| Formula | System | Theory | Remark | Result |
|---|---|---|---|---|
| amorphous In-Ga oxide (In:Ga = 2:1) | In atom (bonded to 6 O; 3.79 Å from the defect) at an O vacancy holding two H (charge 0; as two H on metals; the missing O was bonded to 1 In and 2 Ga; nearest metals Ga at 1.9 Å, Ga at 2.0 Å, In at 2.5 Å, In at 3.1 Å and In at 3.3 Å) | HSE06 on r²SCAN geometries | such values missed their lab check, which had only other elements; a learned potential made the glass | QCC C_Q for In-115 -242 MHz |
| a-In-Ga-O (cation ratio In:Ga = 1:1) | In atom (bonded to 6 O; to 5 O without the defect; 2.91 Å from the defect) at interstitial H (charge -1; as a hydroxyl; nearest metals Ga at 2.6 Å, In at 2.7 Å, In at 2.9 Å, In at 2.9 Å and Ga at 2.9 Å) | LAK on r²SCAN geometries | such values missed their lab check, which had only other elements; a learned potential made the glass; metals trap two of the electrons, and in HSE06 such forms are almost never as stable as charge +1 | QCC C_Q for In-115 307 MHz |
| amorphous In-Zn oxide (In:Zn = 2:1) | In atom (bonded to 5 O; 3.41 Å from the defect) at an O vacancy holding one H (charge +1; as H on metal; the missing O was bonded to 1 In and 2 Zn; nearest metals Zn at 1.9 Å, In at 1.9 Å, Zn at 2.4 Å, In at 3.4 Å and In at 3.5 Å) | LAK on r²SCAN geometries | such values missed their lab check, which had only other elements; a learned potential made the glass | QCC C_Q for In-115 163 MHz |
| amorphous In-Zn oxide (In:Zn = 5:1) | In atom (bonded to 5 O; 3.80 Å from the defect) at interstitial H (charge -1; as H on metal; nearest metals In at 1.9 Å, In at 2.0 Å, In at 2.9 Å, Zn at 3.1 Å and Zn at 3.4 Å) | HSE06 on r²SCAN geometries | such values missed their lab check, which had only other elements; a learned potential made the glass; usually not the lowest form at this charge | QCC C_Q for In-115 213 MHz |
| a-In–Ga–Zn–O with cation ratio In:Ga:Zn = 3:1:1 | In atom (neighbours O at 2.10, 2.14, 2.17, 2.19, 2.35 and 2.43 Å; nearest metal Ga at 2.87 Å; 2.62 Å from the defect) at interstitial H (charge +1; as a hydroxyl; nearest metals Zn at 2.3 Å, In at 2.6 Å, In at 2.6 Å, In at 2.6 Å and In at 3.0 Å) | DFT (r2SCAN) | such values missed their lab check, which had only other elements; a learned potential made the glass; the structure isn't a minimum in HSE06; includes a lasting rearrangement of the glass | QCC C_Q for In-115 -237 MHz; EFG asymmetry parameter η 0.70 |
| a-In–Ga–Zn–O with cation ratio In:Ga:Zn = 10:1:1 | In atom (bonded to 5 O at 2.08 to 2.21 Å), sample 7, generated by quenching, no defect introduced | LAK on r²SCAN geometries | such values missed their lab check, which had only other elements; a learned potential made the glass | QCC C_Q for In-115 -182 MHz |
| a-In–Ga–Zn–O with cation ratio In:Ga:Zn = 4:1:1 | In atom (bonded to 6 O; 3.52 Å from the defect) at interstitial H (charge +1; as a hydroxyl; nearest metals Zn at 2.4 Å, Zn at 2.5 Å, In at 2.6 Å, Ga at 2.6 Å and Ga at 2.8 Å) | HSE06 on r²SCAN geometries | such values missed their lab check, which had only other elements; a learned potential made the glass | QCC C_Q for In-115 -107 MHz |
| a-In–Ga–Zn–O with cation ratio In:Ga:Zn = 3:1:2 | In atom (bonded to 6 O; 3.93 Å from the defect) (the lower in coupling of 2 such) at an O vacancy with one H 2.8 Å away (charge -1; as H on metal; the missing O was bonded to 2 In, 1 Ga and 1 Zn; the metals nearest to the vacant site are In at 1.5 Å, In at 2.1 Å, Zn at 2.2 Å, Ga at 2.2 Å and Ga at 3.4 Å) | HSE06 on r²SCAN geometries | such values missed their lab check, which had only other elements; a learned potential made the glass; metals trap two of the electrons, and in HSE06 such forms are almost never as stable as charge +1 | QCC C_Q for In-115 250 MHz |
| amorphous In2O3 | In atom (bonded to 6 O at 2.15 to 2.49 Å), defect-free, quenched sample 6 | LAK on r²SCAN geometries | such values missed their lab check, which had only other elements; a learned potential made the glass | QCC C_Q for In-115 166 MHz |
| a-In-Zn-O (cation ratio In:Zn = 1:3) | In atom (bonded to 5 O; 2.99 Å from the defect) at interstitial H (charge -1; as a hydroxyl; nearest metals Zn at 2.4 Å, Zn at 2.9 Å, In at 2.9 Å, Zn at 2.9 Å and In at 3.0 Å) | HSE06 on r²SCAN geometries | such values missed their lab check, which had only other elements; a learned potential made the glass; it may ionize in a larger cell; metals trap two of the electrons, and in HSE06 such forms are almost never as stable as charge +1; includes a lasting rearrangement of the glass | QCC C_Q for In-115 -194 MHz |
| a-In-Ga-O (cation ratio In:Ga = 3:1) | In atom (bonded to 5 O; to 6 O without the defect; 2.23 Å from the defect) at an O vacancy (charge 0; the missing O was bonded to 4 In; nearest metals In at 1.7 Å, In at 2.2 Å, In at 2.4 Å, In at 2.8 Å and In at 3.3 Å) | HSE06 on r²SCAN geometries | such values missed their lab check, which had only other elements; a learned potential made the glass; it may ionize in a larger cell | QCC C_Q for In-115 189 MHz |
| a-In–Ga–Zn–O with cation ratio In:Ga:Zn = 2:3:1 | In atom (bonded to 6 O; to 5 O without the defect; 2.61 Å from the defect) at interstitial H (charge -1; as a hydroxyl; nearest metals Ga at 2.3 Å, Zn at 2.5 Å, In at 2.6 Å, Ga at 3.1 Å and In at 3.1 Å) | LAK on r²SCAN geometries | such values missed their lab check, which had only other elements; a learned potential made the glass; metals trap two of the electrons, and in HSE06 such forms are almost never as stable as charge +1; includes a lasting rearrangement of the glass | QCC C_Q for In-115 -313 MHz |
| a-In-Zn-O (cation ratio In:Zn = 1:2) | In atom (bonded to 4 O; to 5 O without the defect; 2.54 Å from the defect) at an O vacancy (charge +2; the missing O was bonded to 2 In and 2 Zn; nearest metals Zn at 2.2 Å, In at 2.5 Å, In at 2.6 Å, Zn at 2.7 Å and Zn at 3.1 Å) | HSE06 on r²SCAN geometries | such values missed their lab check, which had only other elements; a learned potential made the glass | QCC C_Q for In-115 265 MHz |
| amorphous In-Ga oxide (In:Ga = 1:2) | In atom (bonded to 6 O at 2.02 to 2.51 Å), defect-free, quenched sample 5 | LAK on r²SCAN geometries | such values missed their lab check, which had only other elements; a learned potential made the glass | QCC C_Q for In-115 -280 MHz |